Simulation summary

pair of bare Cu(111) and, as its reference, amorphous HfO2 with 6.7 OH/nm², initial uptake of HfI4 after the inhibitor pyridine (100 Pa; a full layer wherever it stays), precursor partial pressure 10 Pa | transition-state theory on optB88-vdW//r²SCAN+rVV10 (no better than guessing on published processes) (remark: r2SCAN+rVV10 missed its lab check on sticking probabilities; first steps on ideal surfaces, not a film's selectivity; one patch of a glass that a learned potential made; this approach missed its lab check on selectivity; uptake on Cu(111) is rough; uptake on HfO2 may be too high) | decadic logarithm of the uptake rate ratio r(Cu(111))/r(HfO2) at 150 °C 0.0 | decadic logarithm of the uptake rate ratio r(Cu(111))/r(HfO2) at 250 °C 0.0 | decadic logarithm of the uptake rate ratio r(Cu(111))/r(HfO2) at 350 °C -0.8